{"compound": "CaPd", "space_group": "No. 62", "method": "r²SCAN", "remark": "metallic, and in good metals electrons carry most of the heat", "bulk/shear modulus ratio": 2.44, "speed of longitudinal sound waves [km/s]": 3.96, "shear wave velocity [km/s]": 2.04, "Debye-averaged speed of sound [km/s]": 2.28, "Debye temp. [K]": 238, "minimum lattice contribution to the thermal conductivity [W m-1 K-1]": 0.55}